First-principles data

Task: estimate the PET-OMAD-S (machine-learned potential) result for tetragonal PTO (strained +1.5% in shear between [001] and [100]).
Answer: E$_{strained}$ − E$_{unstrained}$ 0.487 meV atom⁻¹ and shear stress 0.819 GPa